First-principles data

With PBEsol ΔSCF on r2SCAN+rVV10 geometries, we obtain for a surface Zr atom (bonded to 6 O; 1.3 Å below the adsorbate-free surface's top heavy atom) beside reacted Cl2 (split into Cl (on Zr) and ClHO (with OH from the slab, on Zr)) on (-111)-oriented monoclinic ZrO2 after surface hydroxylation (4.5 × 10¹⁴ OH/cm² in bridging sites) (areal coverage of 0.75 per square nanometer) (remark: its lab check passed, but had no case like this; its calibration, in a metal, may not carry over; other products may be lower; less sure for a transition metal in a compound) a Zr 3d5/2 core-level binding energy (CLBE, from the surface's pre-adsorption vacuum level, aligned to one measured peak) of 186.15 eV.